DFT results

Ba4PbBi3O12 (R-3)
functional: r2SCAN, for the best-conducting or the mean polarisation
lowest plasmon energy for the most conductive or the average polarisation: 1.68 eV

Au2InGaTe4 (I222), temperature: 600, bands: hse06, carriers: electrons, doping: 19
functional: r2SCAN's bands fitted to HSE06's (with spin-orbit coupling)
input bandgap (HSE06+SOC): 1.15 eV